Computed values

LDA run on CaRuO3 [Pnma] finished: reflectance at 58.4 nm by TDDFT = 7.2 %, reflectance at 30.4 nm by TDDFT = 3.21 %, depth of absorption at 58.4 nm by TDDFT = 8.3 nm, depth of absorption at 30.4 nm by TDDFT = 11.9 nm
r2SCAN run on AgHgF6 [P-1] finished: net moment = 0.0 μB per atom